First-principles data

According to harmonic transition-state theory on rev-vdW-DF2, the reaction CHC(O)CHC(C)O* + O* → CC(O)CHC(C)O* + OH* on Mo(111) (remark: this method missed its lab check on barriers) has a common logarithm of the rate constant of the forward reaction in s⁻¹ per site, at 200 °C and unit coverages of 1.8, a common logarithm of the rate constant of the forward reaction in s⁻¹ per site, at 300 °C and unit coverages of 3.8, a common logarithm of the rate constant of the forward reaction in s⁻¹ per site, at 400 °C and unit coverages of 5.2 and a log10 of the backward rate constant in site⁻¹ s⁻¹ at 300 °C and unit coverages of 9.5.
According to harmonic transition-state theory on rev-vdW-DF2, the bond scission of adsorbed SiCl2CH3 that gives SiClCH3* and Cl* on ruthenium (0001) (remark: this method missed its lab check on barriers) has a base-10 logarithm of the forward reaction rate constant in s⁻¹ at 200 °C of 11.4, a base-10 logarithm of the forward reaction rate constant in s⁻¹ at 300 °C of 11.6, a base-10 logarithm of the forward reaction rate constant in s⁻¹ at 400 °C of 11.7 and a log10 of the backward rate constant in site⁻¹ s⁻¹ at 300 °C and unit coverages of 4.5.